First-principles data

crystal	symmetry	case	functional	remark	specific surface energy [J/m2]
(10-10) rhombohedral Rb3K2AgSb2 surface	R-3m	8.7-Å-thick slab	AM05	doubtful: it includes the strain energy of another functional's geometry	0.4
(100) tetragonal K3OBr surface	P4/mbm	10.9-Å-thick slab	HISS	doubtful: it includes the strain energy of another functional's geometry	0.3
(110) monoclinic Zr6C3N2 surface	C2/m	4.7-Å-thick slab	SevenNet-l3i5 (machine-learned potential)	-	1.9
(001) cubic Nb3Al2C surface	P4_132	8.8-Å-thick slab	DFT-PBEsol	-	2.9
(110) monoclinic Sr3In2As4 surface	C2/m	12.1-Å-thick slab	DFT-PBEsol	-	0.6
NiAu2	I4/mmm	(110) surface, 6.0 Å film	MACE-MPA-0 (machine-learned potential)	-	1.1
(010) monoclinic La3PtCu surface	C2/m	4.0-Å-thick slab	DFT-HSE06	doubtful: it includes the strain energy of another functional's geometry	0.9
(010) monoclinic yttrium(III) selenide surface	C2/c	6.0-Å-thick slab	DFT-PBEsol	-	0.5